reduced-density amorphous InGaZnO4 (ρ = 5.24 g cm⁻³), In atom (with a share of the trapped electrons; neighbours O at 2.16, 2.17, 2.32 and 2.39 Å; nearest metal Ga at 2.64 Å; 2.59 Å from the defect) at an O vacancy holding one H (charge -1; as H on metal; the missing O was bonded to 2 Ga and 1 Zn; nearest metals Ga at 2.0 Å, Ga at 2.2 Å, In at 2.6 Å, Zn at 2.6 Å and Ga at 3.3 Å) by HSE06 on r²SCAN geometries (remark: such values missed their lab check, which had only other elements; a learned potential made the glass; it may ionize in a larger cell; metals trap two of the electrons, and in HSE06 such forms are almost never as stable as charge +1) => ¹¹⁵In quadrupolar coupling constant C_Q -271 MHz, EFG tensor asymmetry 0.61